Simulation summary

According to r2SCAN meta-GGA, Y3Rh2Si4 (C2/m) has a bare plasma frequency ωpl of 2.79 eV, a root-mean-square Fermi velocity of 3.44 ×10⁵ m/s, a ρ0 × λ of 23.7 ×10⁻¹⁶ Ω m², a smallest intraband plasma frequency of 2.14 eV, a max. plasma freq. of 3.10 eV and a resistivity scaling figure of merit ρλ for the best axis of 19.9 ×10⁻¹⁶ Ω m².
At the r2SCAN meta-GGA level, the Zr-Ir-Zn compound Zr3IrZn2 (#164) shows a bare plasma frequency ωpl of 3.11 eV, a root-mean-square Fermi velocity of 3.26 ×10⁵ m/s, a ρ0 × λ of 17.3 ×10⁻¹⁶ Ω m², a smallest intraband plasma frequency of 3.10 eV, a max. plasma freq. of 3.11 eV and a resistivity scaling figure of merit ρλ for the best axis of 16.7 ×10⁻¹⁶ Ω m².
According to r2SCAN meta-GGA, Heusler Pd2MnSb (Fm-3m) has a bare plasma frequency ωpl of 5.27 eV, a root-mean-square Fermi velocity of 7.27 ×10⁵ m/s, a ρ0 × λ of 13.9 ×10⁻¹⁶ Ω m² and a spin polarization of the current of 45 %.
According to r2SCAN meta-GGA, the Pt-Rh-In compound Pt2RhIn (#119) has a bare plasma frequency ωpl of 4.65 eV, a root-mean-square Fermi velocity of 3.59 ×10⁵ m/s, a ρ0 × λ of 9.99 ×10⁻¹⁶ Ω m², a smallest intraband plasma frequency of 4.36 eV, a max. plasma freq. of 5.20 eV and a resistivity scaling figure of merit ρλ for the best axis of 9.30 ×10⁻¹⁶ Ω m².